First-principles data

- crystalline Ti$_3$HfC$_4$ on a-ZrO$_2$, with 4.5 interfacial O atoms per nm²: r2SCAN (remark: a learned potential made the glass) workfunction of the detached gate metal 5.095 eV
- crystalline Ti3Al on amorphous HfO2 with 2 O/nm² between them: r2SCAN (remark: a learned potential made the glass) workfunction of the detached gate metal 4.216 eV, ideal work of separation with unrelaxed surfaces 4.187 J m⁻²
- crystalline V3Sc on amorphous Al2O3: r2SCAN (remark: a learned potential made the glass) workfunction of the detached gate metal 3.468 eV, ideal work of separation with unrelaxed surfaces 4.010 J m⁻²
- Ti$_3$Pb on a-ZrO$_2$: r2SCAN (remark: a learned potential made the glass) workfunction of the detached gate metal 3.585 eV, ideal work of separation with unrelaxed surfaces 2.174 J m⁻²
- largely disordered Au$_3$Cr on a-ZrO$_2$, with 2 interfacial O atoms per nm²: r2SCAN (remark: a learned potential made the glass) workfunction of the detached gate metal 5.392 eV, ideal work of separation with unrelaxed surfaces 2.695 J m⁻²
- HfPb on a-Al$_2$O$_3$: r2SCAN (remark: a learned potential made the glass) workfunction of the detached gate metal 4.023 eV, ideal work of separation with unrelaxed surfaces 0.666 J m⁻²
- crystalline NbWC$_2$ on a-HfSiO$_4$: r2SCAN (remark: a learned potential made the glass) workfunction of the detached gate metal 3.908 eV, ideal work of separation with unrelaxed surfaces 1.245 J m⁻²
- crystalline Ir3Cu on amorphous HfO2: r2SCAN (remark: a learned potential made the glass) workfunction of the detached gate metal 5.354 eV, ideal work of separation with unrelaxed surfaces 1.300 J m⁻²